Simulation summary

formula & space group & case & theory & result \\
\hline
ZrAgZn & P-62m, no. 189 & +1.2% shear, axes [0001] and [1-100] & PBEsol & density of states within about 0.2 eV of the Fermi level 0.812 states/eV per atom; energy relative to the unstrained cell 0.332 meV/atom; shear stress 0.537 GPa \\
FePb4S2Te3 & I4mm & - & r²SCAN & density of states within about 0.2 eV of the Fermi level 0.578 states/eV per atom; spin polarisation near the Fermi level -95.96 %; largest spin moment on one atom 3.469 μB \\